Calculations on Al$_{2}$GaN$_{5}$Sc$_{2}$ (R$\bar{3}$m) with r²SCAN+rVV10 yield a theoretical E$_{g}$ of 1.59 eV.